Computed values

1. monoclinic Cu<sub>2</sub>Sr<sub>4</sub>O<sub>7</sub> [P2<sub>1</sub>/c], T = 300 K: r2SCAN κ<sub>L</sub> along a in a single 100 nm grain 3.1 W/(m·K), grain-interior phonon thermal conductivity parallel to b at 100 nm grain size 2.6 W/(m·K), κ<sub>L</sub> ∥ c (within one 100 nm grain) 2.8 W/(m·K)
2. rhombohedral TiMnBa<sub>2</sub>O<sub>6</sub> [R-3m], T = 600 K: r2SCAN+U κ<sub>L</sub> along a in a single 100 nm grain 2.4 W/(m·K), grain-interior phonon thermal conductivity parallel to b at 100 nm grain size 2.4 W/(m·K), κ<sub>L</sub> ∥ c (within one 100 nm grain) 2.8 W/(m·K)
3. trigonal Al<sub>2</sub>Se<sub>3</sub> [P3m1], T = 300 K: r2SCAN+rVV10 κ<sub>L</sub> along a in a single 100 nm grain 7.5 W/(m·K), grain-interior phonon thermal conductivity parallel to b at 100 nm grain size 7.5 W/(m·K), κ<sub>L</sub> ∥ c (within one 100 nm grain) 0.72 W/(m·K)
4. orthorhombic PtCuO<sub>2</sub> [Pmna], T = 600 K: r2SCAN κ<sub>L</sub> along a in a single 100 nm grain 12 W/(m·K), grain-interior phonon thermal conductivity parallel to b at 100 nm grain size 8.5 W/(m·K), κ<sub>L</sub> ∥ c (within one 100 nm grain) 12 W/(m·K)
5. MgCd2ZnO4 [Imma], at 300 K: r2SCAN κ<sub>L</sub> along a in a single 100 nm grain 3.6 W/(m·K), grain-interior phonon thermal conductivity parallel to b at 100 nm grain size 3.2 W/(m·K), κ<sub>L</sub> ∥ c (within one 100 nm grain) 3.0 W/(m·K)
6. Sr3ErRhO6 [R-3c], at 600 K: r2SCAN κ<sub>L</sub> along a in a single 100 nm grain 1.9 W/(m·K), grain-interior phonon thermal conductivity parallel to b at 100 nm grain size 1.9 W/(m·K), κ<sub>L</sub> ∥ c (within one 100 nm grain) 3.3 W/(m·K)
7. hexagonal AlInO<sub>3</sub> [P6<sub>3</sub>/mmc], T = 600 K: r2SCAN κ<sub>L</sub> along a in a single 100 nm grain 9.1 W/(m·K), grain-interior phonon thermal conductivity parallel to b at 100 nm grain size 9.1 W/(m·K), κ<sub>L</sub> ∥ c (within one 100 nm grain) 7.5 W/(m·K)
8. rhombohedral AlSc<sub>2</sub>YS<sub>6</sub> [R3], T = 300 K: r2SCAN κ<sub>L</sub> along a in a single 100 nm grain 2.1 W/(m·K), grain-interior phonon thermal conductivity parallel to b at 100 nm grain size 2.1 W/(m·K), κ<sub>L</sub> ∥ c (within one 100 nm grain) 2.5 W/(m·K)
9. tetragonal ordered Mg<sub>0.5</sub>Hg<sub>0.5</sub>Te [P-4m2], T = 300 K: r2SCAN+rVV10 κ<sub>L</sub> along a in a single 100 nm grain 1.0 W/(m·K), grain-interior phonon thermal conductivity parallel to b at 100 nm grain size 1.0 W/(m·K), κ<sub>L</sub> ∥ c (within one 100 nm grain) 0.54 W/(m·K)
10. rhombohedral IrY<sub>6</sub>O<sub>12</sub> [R-3], T = 600 K: r2SCAN κ<sub>L</sub> along a in a single 100 nm grain 2.2 W/(m·K), grain-interior phonon thermal conductivity parallel to b at 100 nm grain size 2.2 W/(m·K), κ<sub>L</sub> ∥ c (within one 100 nm grain) 2.6 W/(m·K)
11. monoclinic Li<sub>2</sub>MoO<sub>6</sub>Te [P2<sub>1</sub>/c], T = 300 K: r2SCAN κ<sub>L</sub> along a in a single 100 nm grain 2.3 W/(m·K), grain-interior phonon thermal conductivity parallel to b at 100 nm grain size 1.5 W/(m·K), κ<sub>L</sub> ∥ c (within one 100 nm grain) 1.8 W/(m·K)
12. rhombohedral La<sub>3</sub>O<sub>3</sub>S [R-3], T = 600 K: r2SCAN κ<sub>L</sub> along a in a single 100 nm grain 3.2 W/(m·K), grain-interior phonon thermal conductivity parallel to b at 100 nm grain size 3.2 W/(m·K), κ<sub>L</sub> ∥ c (within one 100 nm grain) 1.8 W/(m·K)
13. tetragonal MoTaMgO<sub>6</sub> [P4<sub>2</sub>nm], T = 300 K: r2SCAN+U κ<sub>L</sub> along a in a single 100 nm grain 2.9 W/(m·K), grain-interior phonon thermal conductivity parallel to b at 100 nm grain size 2.9 W/(m·K), κ<sub>L</sub> ∥ c (within one 100 nm grain) 2.2 W/(m·K)
14. hexagonal Ru<sub>2</sub>ZnBa<sub>3</sub>O<sub>9</sub> [P6<sub>3</sub>/mmc], T = 600 K: r2SCAN κ<sub>L</sub> along a in a single 100 nm grain 1.5 W/(m·K), grain-interior phonon thermal conductivity parallel to b at 100 nm grain size 1.5 W/(m·K), κ<sub>L</sub> ∥ c (within one 100 nm grain) 1.6 W/(m·K)
15. rhombohedral Fe<sub>3</sub>B<sub>7</sub>O<sub>13</sub>Cl, T = 300 K: r2SCAN+U κ<sub>L</sub> along a in a single 100 nm grain 4.9 W/(m·K), grain-interior phonon thermal conductivity parallel to b at 100 nm grain size 4.9 W/(m·K), κ<sub>L</sub> ∥ c (within one 100 nm grain) 5.3 W/(m·K)
16. monoclinic Zn<sub>4</sub>Cu<sub>2</sub>Sr<sub>9</sub>O<sub>14</sub> [C2/m], T = 300 K: r2SCAN κ<sub>L</sub> along a in a single 100 nm grain 2.0 W/(m·K), grain-interior phonon thermal conductivity parallel to b at 100 nm grain size 3.4 W/(m·K), κ<sub>L</sub> ∥ c (within one 100 nm grain) 1.9 W/(m·K)